Computed values

We ran GLLB-SC on CdGeBr4 (space group C2/m) and found that its electron effective mass is 0.49 m0.

When a (11-20) slab of trigonal MgBeZnTe3 (space group P3m1) (6.4 Å film) is calculated with PBEsol, the E_vac − E_CBM is 3.9 eV.

We ran PBEsol on a (110) slab of monoclinic Ti3Al7 (space group C2/m) (7.5 Å film) and found that its electronic density of states near the Fermi level (within about 0.2 eV) is 0.538 states/eV per atom.

We ran PET-OMAD-S (machine-learned potential) on a (11-20) slab of hexagonal NaGeP (space group P6_3mc) (3.6 Å film) and found that its surface formation energy is 0.6 J m⁻².

We ran PET-MAD-S 1.6 (machine-learned potential) on orthorhombic ordered Mg0.4Cd0.2Hg0.4Te (space group C222) and found that its shear sound speed (polycrystalline) is 1.364 km/s and its Debye temperature from elastic wave velocities is 140.3 K.

We ran PET-OMat-S (machine-learned potential) on Cu2GeSeTe2 (space group Imm2) and found that its bulk modulus K is 52 GPa.

When mercury replacing aluminum (site 1 of 2) in triclinic Ta2Ru5Al3 (space group P-1) (1 in 9) is calculated with r2SCAN (remark: doubtful), the substitution energy is 3.5 eV.

We ran PBEsol on tetragonal Ta6VFe (space group I4/mmm) and found that its electronic density of states near the Fermi level (within about 0.4 eV) is 1.021 states/eV per atom.